Computed values

[RPBE//rev-vdW-DF2] COOH* on Rh(211) at an EtCp precoverage of 1.7 nm⁻², surface cell area 1.78 nm² (remark: the same calculation in rev-vdW-DF2 missed its lab check on clean surfaces): formation energy relative to H2O(g), CH4(g) and H2(g) = 1.54 eV
[optB88-vdW//rev-vdW-DF2] CCCH2CC(O)O on the (100) surface of iridium (remark: the same calculation in rev-vdW-DF2 missed its lab check): formation energy relative to CH4(g), H2O(g) and H2(g) = 5.57 eV
[optB88-vdW//rev-vdW-DF2] CH2OH adsorbate on Ru(0001) predosed with 1.3 dmbd per square nanometre, 1.59 nm² cell, dmbd: 2,3-dimethylbutadiene (remark: the same calculation in rev-vdW-DF2 missed its lab check on clean surfaces): formation energy relative to CH4(g), H2O(g) and H2(g) = 0.88 eV